Calculated properties

Ba3OS2 (space group No. 164)
functional: mBEEF
cell volume per atom: 29.0 Å³ per atom

IrAl2 (space group No. 71)
functional: HSE
bulk modulus B0: 200 GPa

NbVB2 (space group No. 38)
functional: GGA-PBEsol
electron-phonon resistivity at 300 K: 10.8 micro-ohm cm

Ba2Sr4ZrO8 (space group No. 139)
functional: r²SCAN
direction-averaged optical dielectric constant: 3.492
mean long-wavelength refractive index: 1.869
double refraction (ne − no): -0.001

CaAg5 (space group No. 216)
functional: HSE
mean density of states in a window of roughly ±0.2 eV centred on EF: 0.357 states/eV per atom

Rb2MnGeS4 (space group No. 121)
functional: r²SCAN+rVV10
maximum local spin moment: 4.432 Bohr magnetons

K3RbAu2P2 (space group Pm)
functional: DSH
calculated energy band gap: 2.11 eV

K2CdSnS4 (space group No. 121), biaxial ε∥ = +1.5%, (110) plane
functional: r²SCAN
remark: without LO-TO splitting
highest Γ-point phonon frequency: 351 cm-1